Computed values

HSE06+rVV10 on r2SCAN+rVV10 geometries run on free-standing monolayer 1H-MoS₂ with one Nb_Mo substitutional defect and one adsorbed Ni atom (remark: not checked against measurements; the path crosses beside the opening) finished: Eb for penetration through the sheet, from the landing site = 3.92 eV
PBE0-D3(BJ)//ωB97X-D3(BJ) run on gaseous Ta(O)Me, name: methyloxotantalum (remark: not checked against measurements; lacks the spin-orbit correction) finished: negative-ion vertical detachment energy = 1.20 eV